Simulation summary

Formula; Space group; Case; Functional; Remark; Result
the gas-phase dissociative ionization e⁻ + Nb(NtBu)F2 → NbF2 + NtBu⁺ (rearranged) + 2 e⁻; -; -; r²SCAN-D4//ωB97X-D3(BJ); not checked against measurements; thermochemical threshold energy at 0 K 11.01 eV
H-covered Si(110) with one adatom bound to each topmost Si; -; "etch step (*Si)SiF3 + HF(g) + HF(g) → *SiH + HF(g) + SiF4(g) (HF breaking the last Si-Si back bond, with a second HF as the proton's relay; once the site has reacted with 2 HF), cell area 1.25 nm²"; RPBE//r²SCAN+rVV10; "r2SCAN+rVV10 missed its lab check on barriers; may include the relief of strain in an etched pit"; reverse barrier (from an intermediate) 4.96 eV
free pair of neutral neon and scandium atoms; -; lowest electronic state found, relative to the separated-atom limit; scalar-relativistic LDA; not checked against measurements; "interaction energy (1.5 Å apart) 4.713 eV; interaction energy (1.6 Å apart) 2.846 eV; interaction energy (1.8 Å apart) 1.036 eV; interaction energy (2 Å apart) 0.424 eV; interaction energy (2.2 Å apart) 0.186 eV; interaction energy (2.4 Å apart) 0.093 eV"
amorphous 2:1:2 indium-gallium-zinc oxide; -; "O atom (neighbours Ga at 1.81 Å (which has 5 O), Ga at 1.83 Å (3 O), Zn at 2.04 Å (5 O); 2.73 Å from the defect) at an O vacancy (charge +1; the missing O was bonded to 1 In and 2 Ga; nearest metals Ga at 1.6 Å, Ga at 2.0 Å, In at 2.5 Å, Zn at 3.4 Å and Zn at 3.5 Å)"; r2SCAN; "a learned potential made the glass; the structure isn't a minimum in HSE06; it may ionize in a larger cell; this form is never the stable one in HSE06"; "net s spin on the atom (in its PAW sphere) 0.006 electrons; net p spin on the atom (in its PAW sphere) 0.049 electrons"
clean Cu(111) surface; -; reaction HfCpCl3 → HfCl3* + C5H5* (HfCpCl3 = trichloro(cyclopentadienyl)hafnium), 0.88 nm² supercell, gas pressure 10 Pa; transition-state theory on rev-vdW-DF2//r²SCAN+rVV10; "this method missed its lab check on sticking probabilities; the product can fall back, so it assumes a further step that takes 1 s; with estimated vibrations"; "log10 of the net rate per site in s⁻¹, ignoring competing reactions (150 °C) -8.0; log10 of the net rate per site in s⁻¹, ignoring competing reactions (250 °C) -9.1; log10 of the net rate per site in s⁻¹, ignoring competing reactions (350 °C) -9.8; log10 of the net rate per site in s⁻¹, ignoring competing reactions (450 °C) -10.3"
α-cristobalite SiO2(101) with 4.9 single silanols per nm²; -; band of the umbrella of SiH3 bonded to O (one mode per cell) at the reacting site before the step O-SiH3* + H2O → O-SiH2(OH)* + H2 (earlier: SiH3(NiPr2) binds at O-H and loses NiPr2 as HNiPr2), 1.6 nm² cell; PBEsol; not checked against measurements; infrared intensity (per cell, field normal to the surface) 110 km/mol
PbF2 bulk; Fm-3m; etch reaction PbF2(s) + CH3OH(g) → PbF(OCH3)(g) + HF(g); HSE06-D3(BJ)//r²SCAN+rVV10; only r2SCAN+rVV10 has a lab check's verdict; overall reaction energy per atom removed 2.89 eV
gas-phase reaction Se(NiPr2)2 → Se(NHiPr)(NiPr2) + propene; -; -; transition-state theory on CCSD(T)//PBE0-D3(BJ); not checked against measurements; "log10 of the high-pressure rate constant in s⁻¹ (200 °C) -16.4; log10 of the high-pressure rate constant in s⁻¹ (300 °C) -11.3; log10 of the high-pressure rate constant in s⁻¹ (400 °C) -7.6"
Ni3Si; Pm-3m; interstitial C, under 1 bar each of CH4 and H2, if no compound forms; RPBE on rescaled r²SCAN geometries; not checked against measurements; "log10 of the solubility in C atoms per host atom (100 °C) -28.8; log10 of the solubility in C atoms per host atom (400 °C) -14.1; log10 of the solubility in C atoms per host atom (800 °C) -7.0"
GaN; -; Fe substituting for Ga, charge 0, spin 5/2, about C3v symmetry, nucleus: Ga with 4 N at 1.94 to 1.95 Å, 3.19 Å from the atom with the most spin, mean of 6 alike; PBEsol on HSE06 geometries; -; net spin on the atom (in its Voronoi cell) 0.014 electrons
unsupported (110) nanosheet comprising 8 cationic layers of orthorhombic Pca21-HfO2; -; c as the polar axis, uptake of 2 H2O per surface in a 36 Å² cell; r²SCAN+rVV10; not checked against measurements; "change from the bulk in the spacing between cation layers 1 and 2 (counted from the surface, mean of both faces) 0.3 %; change from the bulk in the spacing between cation layers 2 and 3 (counted from the surface, mean of both faces) -0.6 %; change from the bulk in the spacing between cation layers 3 and 4 (counted from the surface, mean of both faces) 0.9 %; change from the bulk in the spacing between cation layers 4 and 5 (counted from the surface, mean of both faces) -0.4 %"
gaseous Ta(OEt)2⁺; -; singlet, cation of: diethoxotantalum; ωB97X-D3(BJ); a ground state's spin is unsure; "Ta-O distance (center to ligand) 1.799 Å; O-Ta-O angle 124 degrees"